DFT results

compound	system	theory	remark	log10(equilibrium coverage) of the molecularly adsorbed species at 250 °C, as a fraction of sites and with reactions neglected
amorphous SiO₂ with 4.1 OH/nm²	tetrakis(ethylmethylamido)hafnium adsorbed on a full inhibitor layer of trimethoxy(propyl)silane (bound by Si(nPr)(OMe)3 + H* → SiC5H13O2* + CH4O; 2.8 per nm²), less one molecule per cell,, 1.45 nm² cell, gas at 10 Pa	transition-state theory on ωB97M-V//r²SCAN+rVV10	not checked against measurements; crowded by its periodic images; one patch of a glass that a learned potential made; the slab has a lower form; with estimated vibrations	-4.5